[PBE] NaNCO (R3m), Na-site Hg (Hg(Na)), 1 in 8: total magnetic moment per cell = 0.996 Bohr magnetons, largest local spin magnetic moment μ_spin = 0.693 Bohr magnetons
[BLYP] FeAlO3 (R32), Fe-site Mn (Mn(Fe)), 1 in 8: total magnetic moment per cell = 1 Bohr magnetons, largest local spin magnetic moment μ_spin = 3.723 Bohr magnetons
[LDA] CrGaO3 (R3c), neutral O vacancy (V(O)), 40-atom cell: total magnetic moment per cell = 24 Bohr magnetons, largest local spin magnetic moment μ_spin = 3.145 Bohr magnetons
[PBE+D3] B1 table salt, Cl-site S (S(Cl)), 1 in 16: total magnetic moment per cell = 1 Bohr magnetons, largest local spin magnetic moment μ_spin = 0.810 Bohr magnetons
[LDA] MgCdAl4O8 (F-43m), neutral Mg antisite on the Al site (Mg(Al)), 28-atom cell: total magnetic moment per cell = 1 Bohr magnetons, largest local spin magnetic moment μ_spin = 0.147 Bohr magnetons
[LDA] SbInSe2Te (R3m), neutral Se-on-Sb antisite, 35-atom cell (remark: doubtful): total magnetic moment per cell = 0.434 Bohr magnetons, largest local spin magnetic moment μ_spin = 0.099 Bohr magnetons
[PBE] In3AlN4 (P3m1), neutral In vacancy (site 1 of 3), 32-atom cell: total magnetic moment per cell = 2.937 Bohr magnetons
[PBEsol] GeSi2N4 (P21/m), neutral Si vacancy (site 2 of 2), 28-atom cell: total magnetic moment per cell = 4.001 Bohr magnetons, largest local spin magnetic moment μ_spin = 0.651 Bohr magnetons
[PBE+D3(BJ)] WMoSe3Te (P3m1), neutral W vacancy (next to 6 Se), 36-atom cell (remark: doubtful): total magnetic moment per cell = 0.307 Bohr magnetons, largest local spin magnetic moment μ_spin = 0.042 Bohr magnetons
[PBE] Cs6Cl5Br (Cmmm), Cl-site Se (Se(Cl)) (site 2 of 3), 20% Se (remark: doubtful: the moment doesn't fit the electron count, so bands are partly filled on this k-mesh): total magnetic moment per cell = 0.667 Bohr magnetons, largest local spin magnetic moment μ_spin = 0.346 Bohr magnetons
[PW91] MgCd5S3Se3 (P3m1), neutral Cd vacancy (V(Cd)) (site 5 of 5), 36-atom cell (remark: doubtful: the moment doesn't fit the electron count, so bands are partly filled on this k-mesh): total magnetic moment per cell = 1.395 Bohr magnetons, largest local spin magnetic moment μ_spin = 0.179 Bohr magnetons
[LDA] gamma-germanium(IV) nitride, Ge-site Al (Al(Ge)) (4-fold site), 1 in 12 (remark: doubtful: the moment doesn't fit the electron count, so bands are partly filled on this k-mesh): total magnetic moment per cell = 0.855 Bohr magnetons, largest local spin magnetic moment μ_spin = 0.062 Bohr magnetons